Computed values

Task: estimate the MS-PBEl result for TeSe₂ (R-3m) (remark: doubtful: it includes the strain energy of another functional's geometry).
Answer: formation energy 0.04 eV per atom

Q: What does PET-OMat-S (machine-learned potential) give for Mo4RhPt3 (Amm2)?
A: The formation energy is -0.32 eV per atom.

Q: What does PBEsol give for Sc₂RhNi (P4/mmm)?
A: The formation energy is -0.74 eV per atom.

Task: estimate the PBEsol result for Ga₃AlN₂P₂ (Cmm2).
Answer: formation energy -0.38 eV per atom

Task: estimate the HSE06 result for BaPtH₄ (Immm) (remark: doubtful: it includes the strain energy of another functional's geometry).
Answer: formation energy -0.65 eV per atom

Q: What does MS-PBEl give for CaRu₂GeP (I4mm)?
A: The formation energy is -0.72 eV per atom.

Q: What does PET-MAD-S 1.6+D3(BJ) (machine-learned potential) give for Cd₂HgZnSe₄ (P3m1)?
A: The formation energy is -0.62 eV per atom.

Task: estimate the rSCAN result for ZnHg₄S₄Te (I-4) (remark: doubtful: it includes the strain energy of another functional's geometry).
Answer: formation energy -0.33 eV per atom

Q: What does MACE-MPA-0 (machine-learned potential) give for Ba₂TiSnS₆ (Fm-3m)?
A: The formation energy is -1.25 eV per atom.

Q: What does PBEsol give for AuAg5 (P4/mmm)?
A: The formation energy is -0.02 eV per atom.

Task: estimate the LDA result for Ag₃BiSe₄ (C2/m).
Answer: formation energy -0.10 eV per atom

Q: What does PBEsol give for Y₂IrCuC (P4/mmm)?
A: The formation energy is -0.46 eV per atom.

Task: estimate the r²SCAN+rVV10 result for Sb2S2Se (R3m).
Answer: formation energy -0.30 eV per atom

Q: What does PBEsol give for Sc2TiO5 (Cmc21)?
A: The formation energy is -3.35 eV per atom.

Q: What does r²SCAN give for CsAgC₂ (P4/mmm)?
A: The formation energy is 0.26 eV per atom.

Q: What does AM05 give for CaTl2Te4 (Cccm) (remark: doubtful: it includes the strain energy of another functional's geometry)?
A: The formation energy is -0.46 eV per atom.

Q: What does r²SCAN give for Ba₃TiSe₅ (I4/mcm)?
A: The formation energy is -2.06 eV per atom.

Task: estimate the r²SCAN result for HfNbPd₄ (Pmmm).
Answer: formation energy -0.62 eV per atom

Task: estimate the r²SCAN result for ordered PbSe₀.₈Te₀.₂ (I4/mmm).
Answer: formation energy -0.63 eV per atom

Q: What does RPA@r²SCAN give for KInS₂ (P3m1)?
A: The formation energy is -1.07 eV per atom.

Q: What does r²SCAN give for β-TaNO (P21/c)?
A: The formation energy is -2.20 eV per atom.

Q: What does MS0 give for La₃YSc₄S₁₂ (Pm)?
A: The formation energy is -2.28 eV per atom.

Q: What does r²SCAN give for Rb₂HfBr₄I₂ (C2/m)?
A: The formation energy is -1.85 eV per atom.

Q: What does PET-MAD-S 1.6+D3(BJ) (machine-learned potential) give for CdZn₆S₇ (R3m)?
A: The formation energy is -1.02 eV per atom.

Q: What does TM give for Ga₃AlP₃N (Pm) (remark: doubtful: the cell isn't fully relaxed)?
A: The formation energy is -0.39 eV per atom.

Q: What does HSE06 give for Ti₅Ru (P4/mmm)?
A: The formation energy is -0.27 eV per atom.

Task: estimate the SCAN result for GaAlAsSb (P3m1) (remark: doubtful: it includes the strain energy of another functional's geometry).
Answer: formation energy -0.29 eV per atom

Task: estimate the r²SCAN result for YScAg₂S₄ (Cmm2).
Answer: formation energy -1.50 eV per atom

Q: What does SevenNet-l3i5 (machine-learned potential) give for TiGeSi (C2/m) (remark: doubtful: it relaxed to a cell whose proportions differ from the given one's by over 8%)?
A: The formation energy is -0.31 eV per atom.

Q: What does PBEsol give for LaPd₂Au (P4/mmm)?
A: The formation energy is -0.71 eV per atom.

Task: estimate the r²SCAN result for LiTl₂AlF₆ (Fm-3m).
Answer: formation energy -2.97 eV per atom

Q: What does r²SCAN give for MgP₄ (P2₁/c)?
A: The formation energy is -0.40 eV per atom.